Computed values

crystal, case, functional, remark, result
the reaction Ru(acac)(CO)2* → Ru(CO)2* + acac* on Ru(0001), acac: acetylacetonate, harmonic transition-state theory on RPBE//rev-vdW-DF2, -, "log10 of the forward rate constant in s⁻¹ (200 °C) 5.8; log10 of the forward rate constant in s⁻¹ (300 °C) 7.3; log10 of the forward rate constant in s⁻¹ (400 °C) 8.3; log10 of the backward rate constant in s⁻¹ (300 °C, per site at unit coverages) 9.7"
"AlH–acac bond cleavage in AlH(acac)*, leaving AlH* and acac*, on Rh(111)", acac: acetylacetonate, harmonic transition-state theory on RPBE//rev-vdW-DF2, -, "log10 of the forward rate constant in s⁻¹ (200 °C) -16.2; log10 of the forward rate constant in s⁻¹ (300 °C) -11.4; log10 of the forward rate constant in s⁻¹ (400 °C) -8.0; log10 of the backward rate constant in s⁻¹ (300 °C, per site at unit coverages) 10.0"
the reaction ring-C6* → chain-C6* on Ni/Si-terminated NiSi(111), "chain-C6: a chain of bare carbon atoms, ring-C6: a ring of bare carbon atoms", harmonic transition-state theory on optB88-vdW//rev-vdW-DF2, the same calculation in rev-vdW-DF2 missed its lab check on barriers; the surface itself rearranges, log10 of the forward rate constant in s⁻¹ (200 °C) -8.1; log10 of the forward rate constant in s⁻¹ (300 °C) -4.2; log10 of the forward rate constant in s⁻¹ (400 °C) -1.4; log10 of the backward rate constant in s⁻¹ (300 °C) 1.5
reaction Ti(N(CH3)2)3* → Ti(N(CH3)2)2* + N(CH3)2* on Si-terminated C49-TiSi2(021) (axes a < c < b), -, harmonic transition-state theory on r2SCAN+rVV10//rev-vdW-DF2, the same calculation in rev-vdW-DF2 missed its lab check on barriers, "log10 of the forward rate constant in s⁻¹ (200 °C) 10.7; log10 of the forward rate constant in s⁻¹ (300 °C) 11.1; log10 of the forward rate constant in s⁻¹ (400 °C) 11.3; log10 of the backward rate constant in s⁻¹ (300 °C, per site at unit coverages) 5.4"
MoO* → Mo* + O* on Mo(110), -, harmonic transition-state theory on optB88-vdW//rev-vdW-DF2, the same calculation in rev-vdW-DF2 missed its lab check on barriers, "log10 of the forward rate constant in s⁻¹ (200 °C) 10.7; log10 of the forward rate constant in s⁻¹ (300 °C) 11.0; log10 of the forward rate constant in s⁻¹ (400 °C) 11.2; log10 of the backward rate constant in s⁻¹ (300 °C, per site at unit coverages) 6.7"
CH2CH(CH)O* + O* -> CHCH(CH)O* + OH* on Ir (211), -, harmonic transition-state theory on RPBE//rev-vdW-DF2, -, "log10 of the forward rate constant in s⁻¹ (200 °C, per site at unit coverages) -3.4; log10 of the forward rate constant in s⁻¹ (300 °C, per site at unit coverages) -0.5; log10 of the forward rate constant in s⁻¹ (400 °C, per site at unit coverages) 1.5; log10 of the backward rate constant in s⁻¹ (300 °C, per site at unit coverages) -2.3"
CH2C(CH2)C(CH)CH* dissociation to CH2C(CH2)CCH* + CH* over the Ru/Si-terminated CsCl-type RuSi(110) slab, -, harmonic transition-state theory on rev-vdW-DF2, this method missed its lab check on barriers; the surface itself rearranges, "log10 of the forward rate constant in s⁻¹ (200 °C) 1.2; log10 of the forward rate constant in s⁻¹ (300 °C) 3.3; log10 of the forward rate constant in s⁻¹ (400 °C) 4.9; log10 of the backward rate constant in s⁻¹ (300 °C, per site at unit coverages) 7.4"
reaction Al(iPr-amd)Cl* → Al(iPr-amd)* + Cl* on Al/Co-terminated CoAl(110), "iPr-amd: N,N'-diisopropylacetamidinate", harmonic transition-state theory on r2SCAN+rVV10//rev-vdW-DF2, the same calculation in rev-vdW-DF2 missed its lab check on barriers; the program warned about an electronic state; the slab's lower magnetic state isn't used, "log10 of the forward rate constant in s⁻¹ (200 °C) 11.4; log10 of the forward rate constant in s⁻¹ (300 °C) 11.6; log10 of the forward rate constant in s⁻¹ (400 °C) 11.8; log10 of the backward rate constant in s⁻¹ (300 °C, per site at unit coverages) 9.7"
reaction of adsorbed WO(OH)Cl2 with adsorbed H to form adsorbed WOCl2 and adsorbed H2O on the Si-terminated (112) surface of WSi2 in the tetragonal structure, -, harmonic transition-state theory on rev-vdW-DF2, "this method missed its lab check on barriers; the surface itself rearranges; the saddle is only one stage's, and another may be higher; DFT didn't follow the whole path", "log10 of the forward rate constant in s⁻¹ (200 °C, per site at unit coverages) -8.5; log10 of the forward rate constant in s⁻¹ (300 °C, per site at unit coverages) -4.3; log10 of the forward rate constant in s⁻¹ (400 °C, per site at unit coverages) -1.3"
"SiH3Cl* → SiH3* + Cl* on O-precovered, Si-terminated tetragonal MoSi2(112) (12.1 O/nm²)", 1.24 nm² cell, harmonic transition-state theory on optB88-vdW//rev-vdW-DF2, the same calculation in rev-vdW-DF2 missed its lab check on clean surfaces' barriers; the surface itself rearranges; the layer has a lower arrangement that the search missed; may include a further rebuilding of the surface, "log10 of the forward rate constant in s⁻¹ (200 °C) -0.5; log10 of the forward rate constant in s⁻¹ (300 °C) 1.8; log10 of the forward rate constant in s⁻¹ (400 °C) 3.4; log10 of the backward rate constant in s⁻¹ (300 °C, per site at unit coverages) 4.1"
elementary step BHN(C(CH3)(NCH3))(CH3)* → BN(C(CH3)(NCH3))(CH3)* + H* on the (111) surface of copper, -, harmonic transition-state theory on optB88-vdW//rev-vdW-DF2, the same calculation in rev-vdW-DF2 missed its lab check on barriers, "log10 of the forward rate constant in s⁻¹ (200 °C) 10.9; log10 of the forward rate constant in s⁻¹ (300 °C) 11.4; log10 of the forward rate constant in s⁻¹ (400 °C) 11.8; log10 of the backward rate constant in s⁻¹ (300 °C, per site at unit coverages) 10.4"
reaction TiCpCl3* + H* → TiCl3* + CpH* on Si-terminated TiSi(210) (axes b < c < a), -, harmonic transition-state theory on rev-vdW-DF2, "this method missed its lab check on barriers; the saddle is only one stage's, and another may be higher; a lower path, on which other bonds change too, may exist; a much lower path may exist; DFT didn't follow the whole path", "log10 of the forward rate constant in s⁻¹ (200 °C, per site at unit coverages) -1.0; log10 of the forward rate constant in s⁻¹ (300 °C, per site at unit coverages) 1.5; log10 of the forward rate constant in s⁻¹ (400 °C, per site at unit coverages) 3.3; log10 of the backward rate constant in s⁻¹ (300 °C, per site at unit coverages) 5.0"
elementary step CHCCHC* + * → CHCCC* + H* on θ-CuAl2(001) with Al termination, -, harmonic transition-state theory on RPBE//rev-vdW-DF2, the surface itself rearranges, log10 of the forward rate constant in s⁻¹ (200 °C) 2.6; log10 of the forward rate constant in s⁻¹ (300 °C) 4.6; log10 of the forward rate constant in s⁻¹ (400 °C) 5.9